Calculated properties

We ran PBE+D3(BJ) on ordered NbSe1.5Te0.5 (P3m1, trigonal) (-1% (0001) biaxial strain) and found that its strain along the (0001) plane normal is 0.456 %. We ran PBE+D3(BJ) on ordered ZrS1.5Te0.5 (P3m1, trigonal) (+1.5% (0001) biaxial strain) and found that its strain along the (0001) plane normal is -1.203 %. We ran GGA-PBE on ordered Na0.5Li0.5Ta0.5Nb0.5O3 (R3, rhombohedral) (+3.6% (0001) biaxial strain) and found that its strain along the (0001) plane normal is -1.593 %. We ran GGA-PBEsol on alpha-Li3N (-0.5% (0001) biaxial strain) and found that its strain along the (0001) plane normal is 0.048 %. When MnB2 (P6/mmm) (+2.25% biaxial strain in the (0001) plane) is calculated with GGA-PBEsol, the strain along the (0001) plane normal is -1.678 %. When ordered Ga0.625Al0.375Se (P3m1, trigonal) (+3% (0001) biaxial strain) is calculated with PBE+D3(BJ), the strain along the (0001) plane normal is -1.778 %. When HfSiC2 (P3m1, trigonal) (+3% (0001) biaxial strain) is calculated with GGA-PBE, the strain along the (0001) plane normal is -1.575 %. When Na6S5O (P31m, trigonal) (-1% (0001) biaxial strain) is calculated with GGA-PBEsol, the strain along the (0001) plane normal is 0.311 %. When CrY2CaO6 (R-3, rhombohedral) (-3% (0001) biaxial strain) is calculated with GGA-PBEsol, the strain along the (0001) plane normal is 1.838 %. When ordered Si0.5Ge0.5 (P-3m1, trigonal) (+4.5% (0001) biaxial strain) is calculated with GGA-PBE, the strain along the (0001) plane normal is -1.100 %. When BiAgEu (P63/mmc, hexagonal) (+2% (0001) biaxial strain) is calculated with GGA-PBEsol, the strain along the (0001) plane normal is -2.778 %. We ran GGA-PBE on GaAlAsSb (R3m) (-2% biaxial strain in the (0001) plane) and found that its strain along the (0001) plane normal is 0.974 %. We ran LDA on ordered Zr0.2Ti0.8N (R-3m, rhombohedral) (-0.8% (0001) biaxial strain) and found that its strain along the (0001) plane normal is 0.642 %. When MoNb5N6 (P-6m2, hexagonal) (-2% (0001) biaxial strain) is calculated with LDA, the strain along the (0001) plane normal is 1.251 %. When CdMnSSe (R3m) (+2% biaxial strain in the (0001) plane) is calculated with GGA-PBEsol, the strain along the (0001) plane normal is -1.904 %. We ran GGA-PBEsol on K3B2Nb3O12 (P31m, trigonal) (+2.4% (0001) biaxial strain) and found that its strain along the (0001) plane normal is -1.651 %. We ran GGA-PBE on HfZrTi2W8 (P3m1) (+1.2% biaxial strain in the (0001) plane) and found that its strain along the (0001) plane normal is -1.049 %. We ran rev-vdW-DF2 on ZrMoSe4 (P-6m2, hexagonal) (-1% (0001) biaxial strain) and found that its strain along the (0001) plane normal is 0.452 %. We ran PBE+D3(BJ) on tetradymite-type Sb2SeTe2 (R-3m, rhombohedral) (+0.75% (0001) biaxial strain) and found that its strain along the (0001) plane normal is -0.839 %. We ran GGA-PBEsol on GaAl2N3 (P3m1) (+1% biaxial strain in the (0001) plane) and found that its strain along the (0001) plane normal is -0.557 %. When ordered Zr0.5Ti0.5Mo2N3 (P-3m1, trigonal) (+1.5% (0001) biaxial strain) is calculated with GGA-PBEsol, the strain along the (0001) plane normal is -0.785 %. When ZrN (P63/mmc, hexagonal) (+3% (0001) biaxial strain) is calculated with GGA-PBEsol, the strain along the (0001) plane normal is -1.219 %. When 1T-PtSe2 (P-3m1) (+1.6% biaxial strain in the (0001) plane) is calculated with PBE+D3(BJ), the strain along the (0001) plane normal is -2.156 %. We ran r²SCAN on TiY3O6 (P-62m, hexagonal) (+1.5% (0001) biaxial strain) and found that its strain along the (0001) plane normal is -1.122 %. We ran rev-vdW-DF2 on GeGa2Te4 (R3m, rhombohedral) (+1.6% (0001) biaxial strain) and found that its strain along the (0001) plane normal is -1.786 %. We ran PBE+D3(BJ) on Janus PtSSe (+1.6% (0001) biaxial strain) and found that its strain along the (0001) plane normal is -2.157 %. We ran GGA-PBE on calcite-type GaBO3 (R-3c, rhombohedral) (-1.5% (0001) biaxial strain) and found that its strain along the (0001) plane normal is 1.145 %. When ordered In0.5Ga0.5P0.5Sb0.5 (P3m1, trigonal) (+1% (0001) biaxial strain) is calculated with GGA-PBE, the strain along the (0001) plane normal is -0.446 %. When SnTiSe4 (P-3m1, trigonal) (+0.5% (0001) biaxial strain) is calculated with PBE+D3(BJ), the strain along the (0001) plane normal is -0.428 %. When CuPt-ordered In0.5Ga0.5Sb (R3m, rhombohedral) (+1.2% (0001) biaxial strain) is calculated with GGA-PBE, the strain along the (0001) plane normal is -0.661 %. When Sn6Ge3Si (R3m) (+0.8% biaxial strain in the (0001) plane) is calculated with GGA-PBE, the strain along the (0001) plane normal is -0.445 %. We ran PBE+D3(BJ) on Al2SeS (P-6m2) (+2.25% biaxial strain in the (0001) plane) and found that its strain along the (0001) plane normal is -1.251 %.